DFT results

With DFT (PBEsol), we obtain for BiRbF6 (R-3) an electron effective mass of 1.13 m₀.